First-principles data

Calculations on the gas-phase dissociative electron attachment e⁻ + MoCl4I → MoCl4⁻ + I with ωB97M-V//ωB97X-D3(BJ) (remark: not checked against measurements; unsure, as CCSD(T) disagrees) yield a thermochemical threshold energy at 0 K of -2.58 eV. Calculations on CH3N(C)CHCH adsorbed on the Al/Co termination of CoAl(110) with r2SCAN+rVV10//rev-vdW-DF2 (remark: the same calculation in rev-vdW-DF2 missed its lab check; the energy of spin polarization is rev-vdW-DF2's; the program warned about an electronic state; the slab's lower magnetic state isn't used) yield a formation energy (against CH4(g), NH3(g) and H2(g)) of 4.16 eV.